Within HSE, the (001) surface plane of Al6 Cu1 Ni2 Rh3 (space group C2/m) (slab thickness = 18.7 Å) is found to have a workfunction of 4.88 eV.
Au3 Cu3 Pd1 Sn5 (space group Cm) was studied in GGA-PBEsol, where its N(E) within ~0.4 eV of EF equals 0.376 states/eV per atom.